Al substituting for Ga (5-fold site) in Y3Au7Ga4 (P-1) (1 in 8) was studied in HSE06, where its average DOS within approximately ±0.4 eV of the Fermi level equals 0.390 states/eV per atom.

Within PBEsol, Sn replacing Fe in Rh2O3(II)-type ferric oxide (Pbcn) (1 of 16 replaced) (remark: doubtful: the cell isn't fully relaxed) is found to have an average DOS within approximately ±0.4 eV of the Fermi level of 0.784 states/eV per atom, a spin polarization P close to the Fermi level of -69.06 %, a total spin moment per cell of 21.97 Bohr magnetons and a largest atomic spin magnetic moment of 3.546 Bohr magnetons.

Neutral Ru on the vanadium site (site 2 of 2) in V₂Ru₅Ir (Amm2) (32-atom supercell) was studied in LDA, where its average DOS within approximately ±0.4 eV of the Fermi level equals 1.072 states/eV per atom.

V2MoSi (P42/mmc) was studied in LDA (remark: doubtful: the average over energy may be far from the value at the Fermi level itself, and can even change the other way), where its average DOS within approximately ±0.4 eV of the Fermi level equals 0.821 states/eV per atom.

Ti4N3 (R-3m) was studied in r2SCAN (remark: doubtful: the average over energy may be far from the value at the Fermi level itself, and can even change the other way), where its average DOS within approximately ±0.4 eV of the Fermi level equals 0.451 states/eV per atom.

Within PBEsol, a neutral As-site vacancy in MgRuAs (Pnma) (24-atom supercell) is found to have an average DOS within approximately ±0.4 eV of the Fermi level of 0.467 states/eV per atom.

Within PBEsol, Zn replacing Au (next to 3 Mg and 6 Sc) in MgScAu (P6̄2m) (1 of 9 replaced) is found to have an average DOS within approximately ±0.4 eV of the Fermi level of 0.806 states/eV per atom.

Within SOGGA, Be₇FeCu₈ (Fd3̄m) (dopants far apart) is found to have an average DOS within approximately ±0.4 eV of the Fermi level of 0.394 states/eV per atom, a spin polarization P close to the Fermi level of -33.51 %, a total spin moment per cell of 3.68 Bohr magnetons and a largest atomic spin magnetic moment of 1.968 Bohr magnetons.